Computed values

gallium phosphide, Te–vacancy defect pair (Te_{P}–Va_{P}), charge +1, spin 1/2, about C1 symmetry, nucleus: P with 4 Ga at 2.35 to 2.43 Å, 5.78 Å from the atom with the most spin; DFT-HSE06 (remark: this charge is never the stable one; the isotropic part lacks core polarization); principal ³¹P hyperfine value (smallest in size): 107 MHz; principal ³¹P hyperfine value (middle in size): 109 MHz; principal ³¹P hyperfine value (largest in size): 131 MHz